With r2SCAN+rVV10, we obtain for a free-standing (011) slab of polar orthorhombic (Pca21) Hf0.5Zr0.5O2 with 12 cation layers (polarization along c, alternating Hf and Zr planes, 1×2 supercell, 1 O²⁻ moved from the negative to the positive surface per 75 Å² cell) (remark: not checked against measurements; the bare film is only metastable) a ΔE per added surface charge pair vs. the bare slab (ΔE < 0 is favorable) of -3.611 eV and an ionisation potential shift relative to the clean slab (measured from the bulk valence band maximum, averaged over the two faces) of -0.12 eV.

Calculations on a free-standing (100) film of 6 cation layers cut from antipolar orthorhombic (Pbca) HfO2 (indexed on a 10.0 × 5.2 × 5.0 Å cell, with 4 H2O taken up on each face per 26 Å² cell) with r2SCAN on r2SCAN+rVV10 geometries (remark: the same calculation in r2SCAN+rVV10 missed its lab check; the bare film is only metastable) yield an adsorption energy per H2O relative to the bare film (negative if favorable) of -1.238 eV.